Computed values

r²SCAN+rVV10 predicts that wurtzite SrO with 1 Be for Sr in 16 formula units (stress-free, space group P1) (remark: not checked against measurements; the wurtzite cell's phonons weren't tested) has a shortest unit-cell edge of 4.249 angstrom, a length of the intermediate cell axis of 4.304 angstrom, a maximum lattice parameter of 5.105 angstrom, a volume per f.u. of 39.20 Å^3 and a maximum displacement from an ideal lattice site of 0.80 angstrom.